First-principles data

According to Boltzmann equation in PET-MAD, on a structure that the potential relaxed and DFT didn't, Ca3N2 (space group Ia-3) (temperature: 300, grain: 20) has a mean phonon thermal conductivity κph at 300 K from the Peierls-Boltzmann equation with a learned interatomic potential of 5.45 W/m·K, a κL along the highest-κL direction (BTE, MLIP, 300 K) of 5.45 W/m·K, a LTC in the most thermally resistive direction at 300 K from the phonon Boltzmann equation with MLIP force constants of 5.45 W/m·K, a κL,max/κL,min at 300 K (MLIP, BTE) of 1.00, a direction-averaged LTC in the isotopically pure limit at 300 K (MLP-based phonon BTE) of 5.47 W/m·K and a phonon ⟨Γ/ω⟩ at 300 K (MLIP, BTE) of 2.40 %. At the Boltzmann equation in PET-MAD, on a structure that the potential relaxed and DFT didn't level, Hg₃Te₂Se (space group Imm2) (temperature: 300) (remark: without scattering by electrons; metallic, and in good metals electrons carry most of the heat; the lattice part leaves out scattering by electrons, so may be too high) shows a mean phonon thermal conductivity κph at 300 K from the Peierls-Boltzmann equation with a learned interatomic potential of 0.81 W/m·K, a κL along the highest-κL direction (BTE, MLIP, 300 K) of 0.84 W/m·K, a LTC in the most thermally resistive direction at 300 K from the phonon Boltzmann equation with MLIP force constants of 0.76 W/m·K, a κL,max/κL,min at 300 K (MLIP, BTE) of 1.12, a direction-averaged LTC in the isotopically pure limit at 300 K (MLP-based phonon BTE) of 0.81 W/m·K and a lattice thermal conductivity along the a axis at 300 K from the Boltzmann transport equation with a machine learning interatomic potential of 0.76 W/m·K. At the Boltzmann equation in PET-OMat, on a structure that the potential relaxed and DFT didn't level, SrV2O5 (space group Pmmn) (temperature: 300) (remark: without scattering by spins) shows a mean phonon thermal conductivity κph at 300 K from the Peierls-Boltzmann equation with a learned interatomic potential of 5.23 W/m·K, a κL along the highest-κL direction (BTE, MLIP, 300 K) of 7.45 W/m·K, a LTC in the most thermally resistive direction at 300 K from the phonon Boltzmann equation with MLIP force constants of 3.48 W/m·K, a κL,max/κL,min at 300 K (MLIP, BTE) of 2.14, a direction-averaged LTC in the isotopically pure limit at 300 K (MLP-based phonon BTE) of 5.24 W/m·K and a lattice thermal conductivity along the a axis at 300 K from the Boltzmann transport equation with a machine learning interatomic potential of 7.45 W/m·K. At the Boltzmann equation in PET-MAD, on a structure that the potential relaxed and DFT didn't level, CoSb2 (space group P21/c) (temperature: 300) shows a mean phonon thermal conductivity κph at 300 K from the Peierls-Boltzmann equation with a learned interatomic potential of 12.83 W/m·K, a κL along the highest-κL direction (BTE, MLIP, 300 K) of 15.78 W/m·K, a LTC in the most thermally resistive direction at 300 K from the phonon Boltzmann equation with MLIP force constants of 8.38 W/m·K, a κL,max/κL,min at 300 K (MLIP, BTE) of 1.88, a direction-averaged LTC in the isotopically pure limit at 300 K (MLP-based phonon BTE) of 12.95 W/m·K and a phonon ⟨Γ/ω⟩ at 300 K (MLIP, BTE) of 0.62 %. According to Boltzmann equation in PET-OMat, on a structure that the potential relaxed and DFT didn't, LiGaGeO4 (space group Imma) (temperature: 300) has a mean phonon thermal conductivity κph at 300 K from the Peierls-Boltzmann equation with a learned interatomic potential of 12.57 W/m·K, a κL along the highest-κL direction (BTE, MLIP, 300 K) of 13.11 W/m·K, a LTC in the most thermally resistive direction at 300 K from the phonon Boltzmann equation with MLIP force constants of 11.75 W/m·K, a κL,max/κL,min at 300 K (MLIP, BTE) of 1.12, a direction-averaged LTC in the isotopically pure limit at 300 K (MLP-based phonon BTE) of 12.84 W/m·K and a phonon ⟨Γ/ω⟩ at 300 K (MLIP, BTE) of 1.60 %. According to Boltzmann equation in PET-MAD, on a structure that the potential relaxed and DFT didn't, ZnBeO2 (space group Pna21) (temperature: 300) has a mean phonon thermal conductivity κph at 300 K from the Peierls-Boltzmann equation with a learned interatomic potential of 20.93 W/m·K, a κL along the highest-κL direction (BTE, MLIP, 300 K) of 22.83 W/m·K, a LTC in the most thermally resistive direction at 300 K from the phonon Boltzmann equation with MLIP force constants of 18.36 W/m·K, a κL,max/κL,min at 300 K (MLIP, BTE) of 1.24, a direction-averaged LTC in the isotopically pure limit at 300 K (MLP-based phonon BTE) of 22.20 W/m·K and a phonon ⟨Γ/ω⟩ at 300 K (MLIP, BTE) of 0.96 %. According to Boltzmann equation in PET-MAD, on a structure that the potential relaxed and DFT didn't, MgCo2O4 (space group Fd-3m) (temperature: 300) has a mean phonon thermal conductivity κph at 300 K from the Peierls-Boltzmann equation with a learned interatomic potential of 73.68 W/m·K, a κL along the highest-κL direction (BTE, MLIP, 300 K) of 73.68 W/m·K, a LTC in the most thermally resistive direction at 300 K from the phonon Boltzmann equation with MLIP force constants of 73.68 W/m·K, a κL,max/κL,min at 300 K (MLIP, BTE) of 1.00, a direction-averaged LTC in the isotopically pure limit at 300 K (MLP-based phonon BTE) of 74.56 W/m·K and a phonon ⟨Γ/ω⟩ at 300 K (MLIP, BTE) of 0.39 %. At the Boltzmann equation in PET-MAD, on a structure that the potential relaxed and DFT didn't level, AgIn₂PS₂ (space group I4̄m2) (temperature: 300) shows a mean phonon thermal conductivity κph at 300 K from the Peierls-Boltzmann equation with a learned interatomic potential of 1.28 W/m·K, a κL along the highest-κL direction (BTE, MLIP, 300 K) of 1.61 W/m·K, a LTC in the most thermally resistive direction at 300 K from the phonon Boltzmann equation with MLIP force constants of 0.61 W/m·K, a κL,max/κL,min at 300 K (MLIP, BTE) of 2.62, a direction-averaged LTC in the isotopically pure limit at 300 K (MLP-based phonon BTE) of 1.28 W/m·K and a phonon ⟨Γ/ω⟩ at 300 K (MLIP, BTE) of 3.74 %.